Computed values

In3P2Sb (space group C2221) / vdW-DF-cx / energy relative to the I-4m2 ordering -10.24 meV/atom
MgAgP (space group Pnma) / MACE-MPA-0 (machine-learned potential) / bulk elastic modulus 77 GPa
ZrSi4N5 (space group R-3m) / MACE-MPA-0 (machine-learned potential) / cell volume per atom 11 A^3/atom
wurtzite ZnO (space group P63mc), -1.2% uniaxial strain along [0001] / LDA / wavenumber of the lowest-lying optical phonon at the Brillouin zone centre (negative if imaginary) 91.14 cm^-1
TiW (space group Cmmm), +3% biaxial strain in the (010) plane, other dimensions held / vdW-DF-cx / D(E) averaged from about 0.2 eV below to about 0.2 eV above E_F 1.540 states/eV per atom / Fermi velocity averaged over the Fermi surface 3.701 10⁵ m/s
WS2 (space group Pa-3) / WC (remark: doubtful: it includes the strain energy of another functional's geometry) / structural energy difference relative to the R3m form 658.6 meV/atom
CoPt2Ni (space group Cm) / EAM (force field) / wavenumber of the lowest-lying optical phonon at the Brillouin zone centre (negative if imaginary) 79.42 cm^-1
ScBiSb2S6, freestanding sheet / HSE06 (remark: doubtful) / ionization energy 6.6 eV
La2YAl3O9 (space group Cmmm), +1.6% biaxial strain in the (001) plane / MACE-MPA-0 (machine-learned potential) / cell volume per atom 11 A^3/atom
Sn2CdO3 (space group P4/nmm), on the lattice of Sn2ZnO3 / rev-vdW-DF2 / average distance from each atom to its closest neighbor 2.207 Å / ⟨d_NN⟩ (Cd site, 4-fold coordination) 2.160 Å
Al4P3As (space group Pm), +1.5% biaxial strain in the (100) plane / HSE06@PBE / computed band gap 2.1 eV
W3MoSe8 (space group P-6m2) / GFN1-xTB (tight binding) / computed band gap 1.1 eV
Mg3ZnO4 (space group C2/m), +1.5% biaxial strain in the (001) plane / PBE0@PBE / computed band gap 5.4 eV
MnFeNi (space group I4mm) / revTPSS (remark: doubtful) / D(E) averaged from about 0.2 eV below to about 0.2 eV above E_F 1.111 states/eV per atom / Fermi velocity averaged over the Fermi surface 2.837 10⁵ m/s / electron spin polarization in an energy window around E_F -17.73 % / maximum local spin moment 1.929 μ_B
Sr2PbHfO6 (space group Fm-3m) / HSE06 / computed band gap 4.2 eV
InAlO3 (space group R32) / LDA / electron band mass 0.28 mₑ